DFT results

[rev-vdW-DF2] Mg3PtPd (0 0 1) (space group Cmcm), t_film = 9.1 Å (remark: doubtful: it includes the strain energy of another functional's geometry): surface energy per unit area = 1.2 J m⁻²
[DFT (PBEsol)] HgP2 (1 0 0) (space group Pna21), t_film = 9.8 Å: surface energy per unit area = 0.4 J m⁻²